First-principles data

r2SCAN with HSE06 band edges gives Mnᵢ in FeSi-type ruthenium monosilicide (remark: an unsure finite-size correction; a lower state may be missing; spin-orbit coupling matters here, and is left out; less sure for a partly filled d or f shell; a charge may not be stable; this method missed its lab check) an acceptor ionization energy (0/−) of 0.55 eV and a (0/−) level's depth below the conduction band minimum of 0.19 eV.

DD-RSH-CAM gives Re_Al in tetragonal ordered Ga₀.₅Al₀.₅Sb (P-4m2, No. 115) (an ordered alloy) (remark: spin-orbit coupling matters here, and is left out; less sure for a partly filled d or f shell; a charge may not be stable) an acceptor ionization energy (0/−) of 1.11 eV and a (0/−) level's depth below the conduction band minimum of 0.05 eV.

HSE06 gives interstitial O in amorphous In-Ga-O with an In/Ga atomic ratio of 1/1 (at a site where it rests at charge 0 as a peroxide ion, with O bonded to Ga at 1.94 Å, In at 2.27 Å, and O bonded to Ga at 1.89 Å, Ga at 2.07 Å) (remark: a learned potential made the glass; not checked against measurements, and a related check on crystals missed; one site in one model) a (0/2−) level relative to the valence band maximum of 2.01 eV.

HSE06 gives the N dopant at the O site of amorphous Ga-Zn-O with cation ratio Ga:Zn = 1:1 (mean over 3 sites with 1 Ga + 3 Zn around the replaced O) (remark: a learned potential made the glass; not checked against measurements, and a related check on crystals missed) a (+/−) level relative to the valence band maximum of 1.53 eV.

rev-vdW-DF2 gives substitutional OH₂ on the Se site in a freestanding 2H-WSe₂ monolayer (remark: the same atoms are lower as another defect; such values missed their lab check) a (+/0) level relative to the valence band maximum of 0.11 eV, a donor ionization energy (+/0) of 1.49 eV and a (+1/0) charge transition level relative to the vacuum level of -5.21 eV.

r2SCAN gives interstitial oxygen in low-density amorphous InGaZnO₄ (5.53 g/cm³) (mean over sites) (remark: a learned potential made the glass; not checked against measurements, and a related check on crystals missed) a (0/2−) level relative to the valence band maximum of 0.34 eV.

HSE06 predicts that Bᵢ in orthorhombic GeAsSe (Pnna, No. 52) (remark: a lower state may be missing; a charge may not be stable; this method missed its lab check) has an acceptor ionization energy (0/−) of 1.43 eV, a (0/−) level's depth below the conduction band minimum of 0.86 eV, a (−/3−) level relative to the valence band maximum of 2.01 eV and a (−/3−) level's depth below the conduction band minimum of 0.28 eV.

HSE06 gives Ce_Mo in 2H-molybdenum diselenide (remark: less sure for a partly filled d or f shell; not checked against measurements) an acceptor ionization energy (0/−) of 0.17 eV, a (0/−) level's depth below the conduction band minimum of 1.25 eV, a (−/2−) level relative to the valence band maximum of 0.70 eV and a (−/2−) level's depth below the conduction band minimum of 0.72 eV.

r2SCAN with HSE06 band edges gives Mn_Al in cubic ordered In₀.₂₅Al₀.₇₅P (P-43m, No. 215) (an ordered alloy) (remark: less sure for a partly filled d or f shell; the host's gap may be too narrow; this method missed its lab check) a (+/0) level relative to the valence band maximum of 0.45 eV, a donor ionization energy (+/0) of 1.95 eV, an acceptor ionization energy (0/−) of 0.84 eV and a (0/−) level's depth below the conduction band minimum of 1.57 eV.

HISS predicts that Pd_Ga in cubic gallium arsenide (net spin 2 μB at charge -1 and 1 μB at charge -2) (remark: the spin is unsure; this method missed its lab check) has a (−/2−) level relative to the valence band maximum of 1.23 eV and a (−/2−) level's depth below the conduction band minimum of 0.49 eV.

HSE06 gives Cr_Pb in rhombohedral ordered PbZr₀.₅Ti₀.₅O₃ (R3m, No. 160) (on the 3a site with 9 O neighbours at a mean 2.77 Å) (remark: a lower state may be missing; less sure for a partly filled d or f shell; a charge may not be stable; the carriers may be the host's own; the host's gap is unsure; this method missed its lab check) a (−/2−) level relative to the valence band maximum of 3.80 eV and a (−/2−) level's depth below the conduction band minimum of 0.12 eV.

HSE06 gives Rh_Si in zircon-type hafnium silicate (remark: less sure for a partly filled d or f shell; a charge may not be stable; the host's gap may be too narrow) a (2−/3−) level relative to the valence band maximum of 5.79 eV, a (2−/3−) level's depth below the conduction band minimum of 1.46 eV, a (3−/4−) level relative to the valence band maximum of 5.84 eV and a (3−/4−) level's depth below the conduction band minimum of 1.41 eV.

DD-r2SCAN predicts that the Ti_Mg–B_Mg pair in cubic magnesium oxide (Fm-3m, No. 225) (in its lowest form at each charge) (remark: not checked against measurements) has a (2+/+) level relative to the valence band maximum of 5.92 eV, a linear pressure coefficient of ε(+2/+1) − E_VBM of 8 meV/GPa and a pressure coefficient of the energy separation from the (+2/+1) level up to the CBM of 56 meV/GPa.

HSE06 gives the P_Si–Al_Si pair in zircon-type ZrSiO₄ (in its lowest form at each charge) (remark: the pair may not be bound; not checked against measurements) a (0/2−) level relative to the valence band maximum of 5.87 eV, a linear pressure coefficient of ε(0/-2) − E_VBM of 26 meV/GPa and a pressure coefficient of the energy separation from the (0/-2) level up to the CBM of 1 meV/GPa.

DD-r2SCAN predicts that Ti_La in A-type lanthanum oxide (net spin 0 μB at charge -1 and 1 μB at charge -2) (remark: the spin is unsure; a lower electronic state was found) has a (−/2−) level relative to the valence band maximum of 5.29 eV and a (−/2−) level's depth below the conduction band minimum of 0.74 eV.

DD-r2SCAN predicts that P on O's site in wurtzite ZnO (P63mc) (net spin 1 μB at charge +2 and 0 μB at charge +1) (remark: one charge is never the lowest (negative U)) has a (2+/+) level relative to the valence band maximum of 1.62 eV and a (2+/+) level's depth below the conduction band minimum of 1.73 eV.